Calculated properties

Within DFT-HSE06, HfV2C2 (space group Immm) is found to have a formation energy per atom of -0.8 eV/atom.
CoPdAs (space group F-43m) was studied in r2SCAN+rVV10 (remark: doubtful: a missing or small moment may come from starting with too little spin, or none), where its formation energy per atom equals -0.1 eV/atom.
ZrSn3S6Se2 (space group C2/m) was studied in DFT-PBEsol, where its formation energy per atom equals -0.6 eV/atom.
BaZnO2 (space group Cmcm) was studied in r2SCAN+D3(BJ), where its formation energy per atom equals -2.3 eV/atom.